Within r2SCAN meta-GGA, an O atom (bonded to 1 Ga and 2 Zn; 3.36 Å from the defect) at an O vacancy (charge +2; the missing O was bonded to 1 Ga and 3 Zn; nearest metals Ga at 2.1 Å, Zn at 2.3 Å, Zn at 2.4 Å, Zn at 2.5 Å and Zn at 3.2 Å) in amorphous Ga-Zn oxide (Ga:Zn = 1:2) (remark: such values missed their lab check; a learned potential made the glass) is found to have a ¹⁷O quadrupolar coupling constant C_Q of 4.71 MHz and an electric field gradient asymmetry parameter of 0.29.
An O atom (bonded to 1 Ga and 2 Zn; to 2 Ga and 2 Zn without the defect; 2.33 Å from the defect) at an O vacancy holding one H (charge -1; as H on metal; the missing O was bonded to 1 Ga and 3 Zn; nearest metals Ga at 1.6 Å, Zn at 1.7 Å, Zn at 2.1 Å, Zn at 2.2 Å and Zn at 3.0 Å) in non-crystalline Ga-Zn oxide of metal composition Ga:Zn = 1:5 was studied in HSE06 on r²SCAN geometries (remark: such values missed their lab check; a learned potential made the glass; it may ionize in a larger cell; metals trap two of the electrons, and in HSE06 such forms are almost never as stable as charge +1), where its ¹⁷O quadrupolar coupling constant C_Q equals 3.20 MHz.
An O atom (neighbours Ga at 1.87 Å (which has 5 O), Zn at 1.95 Å (4 O), In at 2.03 Å (5 O); 2.87 Å from the defect) at interstitial H (charge -1; as H on metal; nearest metals Zn at 1.5 Å, Zn at 1.8 Å, Zn at 1.9 Å, Zn at 2.9 Å and Zn at 3.4 Å) in amorphous In-Ga-Zn oxide (In:Ga:Zn = 2:1:3) was studied in HSE06 on r²SCAN geometries (remark: such values missed their lab check; a learned potential made the glass; usually not the lowest form at this charge; includes a lasting rearrangement of the glass), where its ¹⁷O quadrupolar coupling constant C_Q equals 4.51 MHz and its electric field gradient asymmetry parameter equals 0.32.
An O atom (bonded to 1 In and 2 Ga; 3.08 Å from the defect) at an O vacancy (charge +2; the missing O was bonded to 4 Ga; nearest metals Ga at 2.1 Å, Ga at 2.3 Å, Ga at 2.4 Å, Ga at 2.7 Å and Ga at 3.1 Å) in non-crystalline In-Ga oxide of metal composition In:Ga = 1:5 was studied in HSE06 on r²SCAN geometries (remark: such values missed their lab check; a learned potential made the glass; includes a lasting rearrangement of the glass), where its ¹⁷O quadrupolar coupling constant C_Q equals 5.30 MHz.
An O atom (bonded to 2 Ga and 1 Zn; 3.77 Å from the defect) at interstitial H (charge -1; as a hydroxyl; nearest metals Ga at 2.5 Å, Zn at 2.5 Å, Zn at 2.5 Å, Ga at 3.0 Å and Ga at 3.0 Å) in amorphous Ga-Zn oxide (Ga:Zn = 2:1) was studied in HSE06 on r²SCAN geometries (remark: such values missed their lab check; a learned potential made the glass; metals trap two of the electrons; includes a lasting rearrangement of the glass), where its ¹⁷O quadrupolar coupling constant C_Q equals 5.22 MHz.
An O atom (bonded to 2 In and 1 Ga; 2.89 Å from the defect) at an O vacancy with one H 2.0 Å away (charge -1; as H on metal; the missing O was bonded to 3 In and 1 Ga; the metals nearest to the vacant site are Ga at 1.8 Å, In at 1.8 Å, In at 2.2 Å, In at 2.4 Å and Ga at 3.8 Å) in amorphous In-Ga-Zn oxide (In:Ga:Zn = 3:2:1) was studied in HSE06 on r²SCAN geometries (remark: such values missed their lab check; a learned potential made the glass; it may ionize in a larger cell; metals trap two of the electrons, and in HSE06 such forms are almost never as stable as charge +1), where its ¹⁷O quadrupolar coupling constant C_Q equals 5.31 MHz.
An O atom (bonded to 2 In and 1 Ga at 1.84 to 2.17 Å) in amorphous In-Ga-Zn-O (In:Ga:Zn = 2:1:2) (pristine structure from quench run 5) was studied in r2SCAN meta-GGA (remark: such values missed their lab check; a learned potential made the glass), where its ¹⁷O quadrupolar coupling constant C_Q equals 5.57 MHz and its electric field gradient asymmetry parameter equals 0.52.
An O atom (bonded to 4 In; 2.83 Å from the defect) at an O vacancy (charge 0; the missing O was bonded to 4 In; nearest metals In at 2.0 Å, In at 2.1 Å, In at 2.3 Å, In at 2.8 Å and In at 3.4 Å) in In2O3 (amorphous) was studied in HSE06 on r²SCAN geometries (remark: such values missed their lab check; a learned potential made the glass; the structure isn't a minimum in HSE06; it may ionize in a larger cell), where its ¹⁷O quadrupolar coupling constant C_Q equals 3.32 MHz.
Within HSE06 on r²SCAN geometries, an O atom (bonded to 2 In and 1 Ga at 1.82 to 2.14 Å) in amorphous In-Ga-Zn-O (In:Ga:Zn = 4:1:1) (pristine structure from quench run 7) (remark: such values missed their lab check; a learned potential made the glass) is found to have a ¹⁷O quadrupolar coupling constant C_Q of 4.82 MHz.
Within HSE06 on r²SCAN geometries, an O atom (bonded to 3 In and 1 Zn at 2.07 to 2.16 Å) in non-crystalline In-Zn oxide of metal composition In:Zn = 2:1 (pristine structure from quench run 5) (remark: such values missed their lab check; a learned potential made the glass) is found to have a ¹⁷O quadrupolar coupling constant C_Q of -2.26 MHz.
Within r2SCAN meta-GGA, an O atom (bonded to 2 In and 2 Ga; 3.02 Å from the defect) at an O vacancy holding one H (charge +1; as H on metal; the missing O was bonded to 1 In and 2 Ga; nearest metals Ga at 1.7 Å, In at 2.0 Å, Ga at 2.6 Å, Ga at 3.3 Å and In at 3.4 Å) in non-crystalline In-Ga oxide of metal composition In:Ga = 1:2 (remark: such values missed their lab check; a learned potential made the glass) is found to have a ¹⁷O quadrupolar coupling constant C_Q of 1.35 MHz and an electric field gradient asymmetry parameter of 0.49.
An O atom (bonded to 4 In; 2.44 Å from the defect) at two interstitial H from a split H2 (charge 0; as one H on metal and a hydroxyl; the metals nearest to either H are In at 1.9 Å, In at 2.4 Å, Ga at 2.4 Å, In at 2.5 Å and In at 2.9 Å) in amorphous In-Ga oxide (In:Ga = 3:1) was studied in LAK on r²SCAN geometries (remark: such values missed their lab check; a learned potential made the glass), where its ¹⁷O quadrupolar coupling constant C_Q equals 2.33 MHz.
An O atom (bonded to 2 In and 2 Ga; 3.66 Å from the defect) at an O vacancy with one H 3.6 Å away (charge -1; as H on metal; the missing O was bonded to 3 In; the metals nearest to the vacant site are Ga at 1.7 Å, In at 1.7 Å, In at 2.3 Å, In at 3.1 Å and In at 3.1 Å) in amorphous In-Ga-Zn-O (In:Ga:Zn = 3:1:1) was studied in LAK on r²SCAN geometries (remark: such values missed their lab check; a learned potential made the glass; it may ionize in a larger cell; metals trap two of the electrons, and in HSE06 such forms are almost never as stable as charge +1), where its ¹⁷O quadrupolar coupling constant C_Q equals -2.99 MHz.
Within r2SCAN meta-GGA, an O atom (bonded to 3 Ga at 1.84 to 1.91 Å) in Ga2O3 (amorphous) (pristine structure from quench run 7) (remark: such values missed their lab check; a learned potential made the glass) is found to have a ¹⁷O quadrupolar coupling constant C_Q of 5.27 MHz and an electric field gradient asymmetry parameter of 0.23.
Within LAK on r²SCAN geometries, an O atom (bonded to 2 In and 2 Zn; 3.05 Å from the defect) at interstitial H (charge +1; as a hydroxyl; nearest metals In at 2.6 Å, In at 2.7 Å, In at 2.7 Å, In at 2.8 Å and In at 2.9 Å) in amorphous In-Zn oxide (In:Zn = 1:1) (remark: such values missed their lab check; a learned potential made the glass) is found to have a ¹⁷O quadrupolar coupling constant C_Q of 1.19 MHz.
An O atom (bonded to 4 In; 2.78 Å from the defect) at an O vacancy holding two H (charge 0; as two H on metals; the missing O was bonded to 2 In and 1 Zn; nearest metals Zn at 1.9 Å, In at 2.2 Å, In at 2.4 Å, Zn at 3.2 Å and In at 3.4 Å) in non-crystalline In-Zn oxide of metal composition In:Zn = 5:1 was studied in HSE06 on r²SCAN geometries (remark: such values missed their lab check; a learned potential made the glass; the structure isn't a minimum in HSE06), where its ¹⁷O quadrupolar coupling constant C_Q equals 1.79 MHz.